Simulation summary

r2SCAN+rVV10//rev-vdW-DF2 predicts that HN(CH3)2(ads) → N(CH3)2(ads) + H(ads) on Al/Cu-terminated η2-CuAl(001) in the b < c < a axis setting (remark: the same calculation in rev-vdW-DF2 missed its lab check) has an E_a from the adsorbed reactant of 1.22 eV and a transition-state energy referenced to the vapor-phase reactant of -0.30 eV.

rev-vdW-DF2 gives breakup of surface-bound H2 into 2 adsorbed H on Mo5Si3(110) terminated by Si (remark: this method missed its lab check; the path may rise further; probably too high; only an estimate, as no saddle converged) an E_a from the adsorbed reactant of 0.16 eV and a transition-state energy referenced to the vapor-phase reactant of 0.10 eV.

rev-vdW-DF2 predicts that the reaction HCHO* → CH2* + O* on Mo(110) precovered with 2.3 acac per nm² (1.75 nm² cell, acac: acetylacetonate) (remark: this method missed its lab check on clean surfaces' barriers; the layer has a lower arrangement that the search missed) has an E_a from the adsorbed reactant of 0.52 eV.

optB88-vdW//rev-vdW-DF2 gives Si3H8* dissociation to SiH3SiH2SiH2* + H* on the (111) face of Si-terminated CoSi2 carrying 3.4 acetylacetonate per nm² (1.49 nm² cell, acac: acetylacetonate) (remark: the same calculation in rev-vdW-DF2 missed its lab check on clean surfaces' barriers; the layer has a lower arrangement that the search missed) an E_a from the adsorbed reactant of 1.48 eV and a transition-state energy referenced to the vapor-phase reactant of 0.97 eV.

rev-vdW-DF2 predicts that the reaction AlH(CH3)* → Al(CH3)* + H* on Al/Ru-terminated RuAl(110) (remark: this method missed its lab check; the top lies below the separated reactants or products) has an E_a from the adsorbed reactant of 0.05 eV.

optB88-vdW//rev-vdW-DF2 predicts that the reaction Ir(EtCp)(cod)* → Ir(cyclo[C(CHCH3)CHCHCHCH])(cod)* + H* on Ir(211) precovered with 7.7 NH per nm² (1.82 nm² cell, cod: 1,5-cyclooctadiene) (remark: the same calculation in rev-vdW-DF2 missed its lab check on clean surfaces' barriers; an adsorbed state may be short-lived) has an E_a from the adsorbed reactant of 1.54 eV.

RPBE//rev-vdW-DF2 predicts that the formation of SiCl3* and Cl* from SiCl4* on the Co/Si-terminated CoSi(100) slab with Co preadsorbed at an areal density of 20.5 nm⁻² (1.17 nm² cell) (remark: further bonds break past the saddle; the reactant is unbound in this method, so this means little) has an E_a from the adsorbed reactant of 0.57 eV.

RPBE//rev-vdW-DF2 gives the reaction SiH3CH3* → CH3* + SiH3* on Ru/Si-terminated CsCl-type RuSi(110) precovered with 8.2 CH3 per nm² (0.97 nm² cell) (remark: the surface itself rearranges; the layer rearranges into a higher form than its reference, and a lower one may exist; the saddle has no imaginary mode on a rigid slab; the saddle is mainly another motion than the bond's breaking; the reactant is unbound in this method, so this means little) an E_a from the adsorbed reactant of 2.55 eV.

rev-vdW-DF2 gives the elementary step CH3CH(CH3)O* → CH3C(CH3)O* + H* at the Si/Ti-terminated (0001) surface of Ti5Si3 (remark: this method missed its lab check; the program warned about an electronic state; the barrier may be too low, as DFT didn't follow the whole path) an E_a from the adsorbed reactant of 1.05 eV.

optB88-vdW//rev-vdW-DF2 predicts that the reaction NiCp(NO)* → Ni(Cp)* + NO* on Si-terminated NiSi2(111) precovered with 7.8 H per nm² (1.15 nm² cell) (remark: the same calculation in rev-vdW-DF2 missed its lab check on clean surfaces' barriers; the layer rearranges into a higher form than its reference, and a lower one may exist) has an E_a from the adsorbed reactant of 0.60 eV and a transition-state energy referenced to the vapor-phase reactant of 0.00 eV.

optB88-vdW//rev-vdW-DF2 predicts that the fragmentation of surface-bound Al(CH3CH(CH2)CH3)(CH2CHCH2) into Al(CH2CHCH2) and CH3CH(CH2)CH3 adsorbates on the aluminum-terminated (10-11) facet of Ni2Al3 (remark: the same calculation in rev-vdW-DF2 missed its lab check) has an E_a from the adsorbed reactant of 0.66 eV.

RPBE//rev-vdW-DF2 predicts that the reaction Pt(PF3)* → Pt* + PF3* on Si-terminated PtSi(011) (axes b < a < c) precovered with 12.7 Pt per nm² (1.58 nm² cell) (remark: the surface itself rearranges; the layer rearranges into a lower form than its reference; an adsorbed state may be short-lived; the layer has a lower arrangement that the search missed; the barrier may be far too high, as the path may not begin at the reactant's lowest pose; counts from the reactant's rearranged layer; the top may be too high, as its layer is in a higher form than the reactant's; the layer is metastable; only an estimate, as no saddle converged) has an E_a from the adsorbed reactant of 0.60 eV.

r2SCAN+rVV10//rev-vdW-DF2 gives the reaction IrCl(CO)3* → IrCl(CO)2* + CO* on Si-terminated IrSi(011) (axes b < a < c) precovered with 3.8 N(CH3)2 per nm² (1.57 nm² cell) (remark: the same calculation in rev-vdW-DF2 missed its lab check on clean surfaces' barriers; it may split as it lands; the saddle has no imaginary mode on a rigid slab; the top lies below the separated reactants or products) an E_a from the adsorbed reactant of -0.01 eV.

RPBE//rev-vdW-DF2 predicts that the reaction Rh(acac)(CO)2* → Rh(CH3C(O)CHC(CH2)O)(CO)2* + H* on Rh(211) precovered with 1.7 acac per nm² (1.78 nm² cell, acac: acetylacetonate) has an E_a from the adsorbed reactant of 2.31 eV.

r2SCAN+rVV10//rev-vdW-DF2 predicts that the reaction Cu(hfac)(vtms)* → Cu(hfac)* + vtms* on Al-terminated θ-CuAl2(001) precovered with 1.6 CH3CH(CH2)CH3 per nm² (1.83 nm² cell, hfac: hexafluoroacetylacetonate, vtms: vinyltrimethylsilane, SiC5H12) (remark: the same calculation in rev-vdW-DF2 missed its lab check on clean surfaces' barriers; the layer has a lower arrangement that the search missed; the barrier may be too high, as the path starts above the reactants' lowest state; the saddle has no imaginary mode on a rigid slab; the layer rearranges into a lower form than its reference) has an E_a from the adsorbed reactant of 0.97 eV and a transition-state energy referenced to the vapor-phase reactant of -2.78 eV.

RPBE//rev-vdW-DF2 predicts that the surface reaction CCHCHCHCHC_ads → CCHCHCHCC_ads + H_ads on single-crystal Pt(111) has an E_a from the adsorbed reactant of 1.48 eV.

RPBE//rev-vdW-DF2 predicts that the reaction CH3CH2OH* → CH3CH2O* + H* on Ru(0001) precovered with 2.5 acac per nm² (1.59 nm² cell, acac: acetylacetonate) (remark: the barrier may be too high, as the path starts above the reactants' lowest state; the reactant is unbound in this method, so this means little) has an E_a from the adsorbed reactant of 0.66 eV.

RPBE//rev-vdW-DF2 gives the surface reaction Rh(CH2CHCH2)(CO)2* ⟶ Rh(CH2CCH2)(CO)2* + H* over Si-terminated MnP-type RhSi (011) (b < a < c) bearing 12.6 Si per nm² of precoverage (1.58 nm² cell) (remark: an adsorbed state may be short-lived; the barrier may be too high, as the path starts above the reactants' lowest state; the search may have missed a lower arrangement of the layer) an E_a from the adsorbed reactant of 2.12 eV.

rev-vdW-DF2 predicts that Cl transfer from adsorbed SiCl3F to the Si/Ti-terminated C54-TiSi2(131) surface (unit cell with a < b < c) to give SiCl2F* and Cl* (remark: this method missed its lab check) has an E_a from the adsorbed reactant of 0.26 eV and a transition-state energy referenced to the vapor-phase reactant of -0.50 eV.

optB88-vdW//rev-vdW-DF2 predicts that Ta(CH3)3Cl2(ads) → Ta(CH2)(CH3)2Cl2(ads) + H(ads) on Al-terminated Al3Ta(110), CH3-precovered at 7.2 nm⁻² (1.4 nm² cell) (remark: the same calculation in rev-vdW-DF2 missed its lab check on clean surfaces' barriers; the layer has a lower arrangement that the search missed; a lower path may have been missed) has an E_a from the adsorbed reactant of 1.82 eV and a transition-state energy referenced to the vapor-phase reactant of 1.33 eV.

r2SCAN+rVV10//rev-vdW-DF2 gives the reaction cyclo[C(CH3)(SiI3)CHCHCHCH]* → (MeCp)* + SiI3* on Si-terminated ZrSi2(021) (axes c < a < b) (remark: the same calculation in rev-vdW-DF2 missed its lab check) an E_a from the adsorbed reactant of 1.27 eV and a transition-state energy referenced to the vapor-phase reactant of -0.13 eV.

RPBE//rev-vdW-DF2 predicts that the reaction Co(tmeda)(C2H5)Cl* → Co(tmeda)(C2H4)Cl* + H* on Co(0001) (tmeda: tetramethylethylenediamine) (remark: the barrier may be far too high, as the path may not begin at the reactant's lowest pose; further bonds break past the saddle) has an E_a from the adsorbed reactant of 2.00 eV.

RPBE//rev-vdW-DF2 gives the reaction TaH3Cp2* → TaH3(Cp)* + (Cp)* on N-terminated ε-TaN(10-11) (remark: an adsorbate's ring lies on the surface, and has nearly left its metal; it probably has a faster way to split) an E_a from the adsorbed reactant of 0.49 eV.

optB88-vdW//rev-vdW-DF2 gives SiH2I2* → SiH2I* + I* on F-precovered, Si-terminated tetragonal MoSi2(112) (14.5 F/nm²) (1.24 nm² cell) (remark: the same calculation in rev-vdW-DF2 missed its lab check on clean surfaces' barriers; the surface itself rearranges; an adsorbed state may be short-lived; the layer has a lower arrangement that the search missed; the layer rearranges into a higher form than its reference, and a lower one may exist; may include a further rebuilding of the surface; only an estimate, as no saddle converged) an E_a from the adsorbed reactant of 4.59 eV.

RPBE//rev-vdW-DF2 gives H atom transfer from adsorbed CH3CH(CH3)CH3 to the Al-terminated NiAl(100) surface, leaving CH3C(CH3)CH3* (remark: the reactant is unbound in this method, so this means little) an E_a from the adsorbed reactant of 1.53 eV.

RPBE//rev-vdW-DF2 gives the elementary step SiH2Cl2* → SiHCl2* + H* on the Si termination of Mo3Si(110) at 8.9 nm⁻² Cl precoverage (1.35 nm² cell) (remark: it may split as it lands; the barrier may be too low, as DFT didn't follow the whole path; the reactant is unbound in this method, so this means little) an E_a from the adsorbed reactant of 3.03 eV.

r2SCAN+rVV10//rev-vdW-DF2 gives the reaction Hf(N(CH3)2)4* → Hf(N(CH3)2)3* + N(CH3)2* on Si-terminated HfSi(210) (axes b < c < a) (remark: the same calculation in rev-vdW-DF2 missed its lab check) an E_a from the adsorbed reactant of 0.48 eV and a transition-state energy referenced to the vapor-phase reactant of -2.60 eV.

RPBE//rev-vdW-DF2 gives SiH2I2(ads) → SiHI2(ads) + H(ads) on Si-terminated NbSi2(10-12), CH3O-precovered at 7.8 nm⁻² (1.53 nm² cell) (remark: the surface itself rearranges; it may split as it lands; the barrier may be too high, as the path starts above the reactants' lowest state; the layer rearranges into a higher form than its reference, and a lower one may exist; the barrier may be too low, as DFT didn't follow the whole path; the reactant is unbound in this method, so this means little) an E_a from the adsorbed reactant of 2.14 eV.

RPBE//rev-vdW-DF2 predicts that the reaction Cu(P(CH3)3)(Cp)* → Cu(cyclo[CCHCHCHCH])(P(CH3)3)* + H* on Cu(111) (remark: the reactant is unbound in this method, so this means little) has an E_a from the adsorbed reactant of 1.35 eV.

r2SCAN+rVV10//rev-vdW-DF2 gives Mo(NH)I3* → MoNI3* + H* on the Mo/N-terminated β-Mo2N(001) surface (remark: the same calculation in rev-vdW-DF2 missed its lab check; the program warned about an electronic state; further bonds break past the saddle) an E_a from the adsorbed reactant of 1.05 eV.

RPBE//rev-vdW-DF2 gives the reaction Hf(HCl)CpNCl* → HfCpNCl* + HCl* on Hf/N-terminated HfN(100) (remark: an earlier saddle may be higher; a reactant or product has no intact minimum; the top lies below the separated reactants or products) an E_a from the adsorbed reactant of -0.16 eV.

r2SCAN+rVV10//rev-vdW-DF2 predicts that the reaction Rh(acac)2* → Rh(acac)* + acac* on Al/Rh-terminated RhAl(110) (acac: acetylacetonate) (remark: the same calculation in rev-vdW-DF2 missed its lab check; the barrier may be too low, as DFT didn't follow the whole path; the barrier may be far too high, as the path may not begin at the reactant's lowest pose) has an E_a from the adsorbed reactant of 1.08 eV.